Computed values

SiSe [Cmc2$_{1}$], 2D slab, number of layers: 3 by HISS -> theoretical lowest direct bandgap 1.394 eV, hole effective mass (harmonic mean over directions) 0.848 mₑ
Cs2MnCl6 [Fm-3m] by PBEsol+DMFT -> largest long-lived d-shell local moment in the paramagnetic state 3.235 Bohr magnetons, largest instantaneous d-shell magnetic moment 3.446 Bohr magnetons
Zn$_{3}$Mg$_{2}$S$_{4}$Se [I$\bar{4}$m2], (100) face, 3.9 Å thick layer by r2SCAN+D3(BJ) (remark: doubtful: it includes the strain energy of another functional's geometry) -> γ$_{surf}$ 0.6 J m-2
CuScSe$_{2}$ [C2/m], (110) face, 11.1 Å thick layer by HSE06 -> ionization potential 5.8 eV